Simulation summary

Task: estimate the r²SCAN result for amorphous Y0.8Ga0.2O1.5 on monolayer MoS2 (remark: a learned potential made the glass; this method failed its lab check).
Answer: insulator density 5.003 g/cm³ and insulator's optical permittivity 3.707

Q: What does r²SCAN give for amorphous Ta0.9In0.1O2.4 on GaN (remark: a learned potential made the glass)?
A: The insulator density is 6.808 g/cm³ and the insulator's optical permittivity is 3.933.

Task: estimate the r²SCAN result for an a-Hf0.8Si0.2O2/Si gate stack (remark: a learned potential made the glass; this method failed its lab check).
Answer: insulator density 7.285 g/cm³ and insulator's optical permittivity 3.510

Q: What does r²SCAN give for an a-Ta0.9Sm0.1O2.4/GaN gate stack (remark: a learned potential made the glass)?
A: The insulator density is 6.884 g/cm³ and the insulator's optical permittivity is 3.879.

Task: estimate the r²SCAN result for an a-Y0.8Ga0.2O1.5/4H-SiC gate stack (remark: a learned potential made the glass).
Answer: insulator density 5.003 g/cm³ and insulator's optical permittivity 3.707

Q: What does r²SCAN give for amorphous Tb2O3 on 4H-SiC (remark: a learned potential made the glass)?
A: The insulator density is 7.695 g/cm³ and the insulator's optical permittivity is 3.812.

Task: estimate the r²SCAN result for amorphous P0.5Sc0.5O1.22N0.52 on 4H-SiC (remark: a learned potential made the glass).
Answer: insulator density 2.894 g/cm³ and insulator's optical permittivity 3.411

Task: estimate the r²SCAN result for amorphous Ho2O3 on 4H-SiC (remark: a learned potential made the glass).
Answer: insulator density 8.359 g/cm³ and insulator's optical permittivity 3.783

Task: estimate the r²SCAN result for an a-Hf2La2O7/GaAs gate stack (remark: a learned potential made the glass; this method failed its lab check).
Answer: insulator density 7.391 g/cm³ and insulator's optical permittivity 4.081

Task: estimate the r²SCAN result for amorphous La0.7Sc0.3O1.29N0.14 on GaN (remark: a learned potential made the glass).
Answer: insulator density 5.449 g/cm³ and insulator's optical permittivity 4.467

Task: estimate the r²SCAN result for amorphous Ge0.8B0.2O1.9 on GaN (remark: a learned potential made the glass).
Answer: insulator density 3.270 g/cm³ and insulator's optical permittivity 2.429

Q: What does r²SCAN give for an a-Dy0.9Al0.1O1.09N0.27/Si gate stack (remark: a learned potential made the glass; this method failed its lab check)?
A: The insulator density is 7.809 g/cm³ and the insulator's optical permittivity is 4.250.